Simulation summary

Within ωB97X-D3(BJ), the transition state for gas-phase oxidative addition of CH₃CH₂I to Mo(CH₂CHCHCH₂)₂ to give Mo(CH₂CHCHCH₂)₂(C₂H₅)I (reaction in the triplet state) is found to have a length of the C-I bond being cleaved of 2.32 Å, a Mayer bond order (MBO) of the C–I bond being broken of 0.74, an incipient Mo–C bond distance of 2.80 Å, a BO_Mayer(Mo–C) of the forming bond of 0.25, an incipient Mo–I bond distance of 2.78 Å and a BO_Mayer(Mo–I) of the forming bond of 0.61.
Within r2SCAN on HSE06 geometries, a Se dopant on an O site (Se_O) in monoclinic gallium oxide (charge +1, spin 1/2, on the O site with 3 Ga at a mean 1.91 Å, about C1 symmetry, nucleus: Ga with 3 O at 1.81 to 1.83 Å and 1 Se at 2.32 Å, 2.32 Å from the atom with the most spin) (remark: this charge is never the stable one) is found to have a nuclear quadrupole coupling constant (NQCC) of gallium-69 of 35.1 MHz and a local spin population from Voronoi analysis of -0.001 electrons.
Within ωB97M-V//ωB97X-D3(BJ), the gas-phase protolysis Hf(N(CH3)2)3Cp + N2H4 → Hf(N(CH3)2)2(NH2NH)Cp + HN(CH3)2 (remark: this method missed its lab check on activation energies) is found to have a H(TS) − H(separated reactants) at 298 K on the singlet (S = 0) surface of 9.5 kJ/mol.
The band of the rock of CH2 bonded to C and Ru (mixed with the wag of CH2 bonded to C and Ru; one mode per cell) at the reacting site after the step O-H* + Ru(EtCp)(dmpd) → O-Ru(dmpd)* + EtCpH (dmpd = 2,4-dimethylpentadienyl) on OH-terminated α-cristobalite SiO₂(101) with 4.9 single Si-OH groups per nm² (slab model with a cell area of 1.6 nm²) was studied in r2SCAN+rVV10 (remark: not checked against measurements; the product may have lower forms), where its out-of-plane IR intensity per cell equals 5.3 km/mol.